First-principles data

Mg1 Pb3 S2 Se2 (space group Pmm2, #25) was studied in DFT-r2SCAN, where its lowest optical phonon at the zone centre (negative if imaginary) equals -52.80 cm⁻¹.
Within DFT-HSE06, Y2Ni2Ga intermetallic (space group Immm, #71) (-1.5% biaxial strain in the (001) plane) is found to have a lowest optical phonon at the zone centre (negative if imaginary) of 124.2 cm⁻¹.
Within SevenNet-l3i5 (machine-learned potential), Ba4 Se3 Te1 (space group R-3m, #166) is found to have a lowest optical phonon at the zone centre (negative if imaginary) of 37.64 cm⁻¹.
As measured, TiO2 (rutile, P42/mnm) has an electronic permittivity of 7.37 (weighted mean over directions). Within DFT-PBEsol, TiO2 (titanium dioxide) (space group Pmmn, #59) is found to have a lowest optical phonon at the zone centre (negative if imaginary) of 96.75 cm⁻¹ and a mean electronic relative permittivity of 5.510.
Within DFT-r2SCAN, Hg6 S5 Se1 (space group C2/m, #12) is found to have a lowest optical phonon at the zone centre (negative if imaginary) of -144.0 cm⁻¹.
Within r2SCAN+rVV10, Hf2 Se4 Te2 Zr1 (space group P3m1, #156) (at 3 GPa) is found to have a lowest optical phonon at the zone centre (negative if imaginary) of 25.48 cm⁻¹.
Lu1 N2 O1 Ta1 (space group Pmc2_1, #26) was studied in DFT-r2SCAN, where its lowest optical phonon at the zone centre (negative if imaginary) equals 75.44 cm⁻¹, its mean electronic relative permittivity equals 7.715 and its long-wavelength refractive index (mean over directions) equals 2.778.
LaYV2O8 (space group I-4m2) (at 12 GPa) was studied in DFT-PBEsol, where its lowest optical phonon at the zone centre (negative if imaginary) equals -93.55 cm⁻¹, its mean electronic relative permittivity equals 4.472, its long-wavelength refractive index (mean over directions) equals 2.115 and its birefringence (extraordinary less ordinary index) equals 0.197.
mercury gallium bromide (HgGaBr4) (space group P-1, #2) (at 1.5 GPa) was studied in r2SCAN+D3(BJ), where its lowest optical phonon at the zone centre (negative if imaginary) equals 24.34 cm⁻¹.
Within DFT-HSE06, ScGe2 (space group Cmcm) (+2% biaxial strain in the (001) plane) is found to have a lowest optical phonon at the zone centre (negative if imaginary) of 81.23 cm⁻¹.
cadmium mercury zinc sulfide (CdHg2ZnS4) (space group Cm, #8) (-1.5% uniaxial strain along [100]) was studied in Stillinger-Weber (force field), where its lowest optical phonon at the zone centre (negative if imaginary) equals 62.83 cm⁻¹.
Y2PdCd intermetallic (space group P4/mmm, #123) was studied in PET-OMAD-S (machine-learned potential), where its lowest optical phonon at the zone centre (negative if imaginary) equals 87.98 cm⁻¹.
Within DFT-PBEsol, Hg1 In1 P1 Te1 (space group R3m, #160) is found to have a lowest optical phonon at the zone centre (negative if imaginary) of 27.69 cm⁻¹.
Ag3 O4 Sb1 (space group P-43n, #218) was studied in DFT-PBEsol, where its lowest optical phonon at the zone centre (negative if imaginary) equals -32.13 cm⁻¹.
V3Zn6Al2Ga intermetallic (space group C2/m, #12) (-2.25% biaxial strain in the (001) plane, other dimensions held) was studied in PET-OMat-S (machine-learned potential), where its lowest optical phonon at the zone centre (negative if imaginary) equals 117.7 cm⁻¹.
TiNbAu intermetallic (space group P4/nmm, #129) was studied in DFT-r2SCAN, where its lowest optical phonon at the zone centre (negative if imaginary) equals 83.48 cm⁻¹.